{"compound": "In8PoS7Se4", "space_group": "Cm", "system": "close pair", "method": "r²SCAN", "E_int of the pair (< 0 for attraction) [eV]": 0.380}